Calculated properties

compound  system  method  remark  passivation reaction energy at the midgap Fermi level of amorphous InGaZnO₄, chemical potential set by F₂ molecules (negative if exothermic) [eV]  passivation reaction energy (negative if exothermic) from 2 HF, releasing H₂, Fermi level at mid-gap of amorphous InGaZnO₄ [eV]
V_O–2F complex near the interface of a-SiO₂ on a-InGaZnO₄  0.8 Å from interface 1 on the amorphous InGaZnO₄ side  HSE06  one site in one model; a lower structure may be missing; not checked against measurements  -5.03  0.78
V_O–2F complex near the interface of a-Al₂O₃ on a-InGaZnO₄  1.4 Å from interface 2 on the amorphous Al₂O₃ side  HISS  one site in one model; a nearby site is lower; a lower state of another sort isn't counted; a lower structure may be missing; not checked against measurements  -5.61  0.47